MnPt3 (P63/mmc), (0001) surface, 4.5 Å film by DFT (PBEsol) -> theoretical band gap 0.00 eV
Ti2TaRh3 (P4/mmm), (110) surface, 4.1 Å film by BEEF-vdW -> density of states within about 0.2 eV of the Fermi level 1.122 states/eV per atom